Computed values

wurtzite GaN (P63mc), Li on Ga's site next to Sc on Ga's site, charge 0, spin 1, about Cs symmetry, nucleus: Ga with 4 N at 1.93 to 1.94 Å, 1.94 Å from the atom with the most spin, mean of 2 alike / PBEsol on HSE06 geometries (remark: the isotropic part lacks core polarization) / isotropic hyperfine parameter a(⁶⁹Ga) -37.4 MHz / axial hyperfine coupling constant b of ⁶⁹Ga (with A∥ = a + 2b) 1.01 MHz
beta-Ga2O3 (C2/m), Li on Ga's site next to S on O's site, charge +1, spin 1/2, on the Ga site with 4 O at a mean 1.84 Å and the O site with 3 Ga at a mean 1.91 Å, about C1 symmetry, nucleus: Ga with 5 O at 1.93 to 2.07 Å and 1 S at 2.38 Å, 2.38 Å from the atom with the most spin / DD-PBE0 on HSE06 geometries (remark: this charge is never the stable one; the isotropic part lacks core polarization) / isotropic hyperfine parameter a(⁶⁹Ga) -52.7 MHz / axial hyperfine coupling constant b of ⁶⁹Ga (with A∥ = a + 2b) -1.26 MHz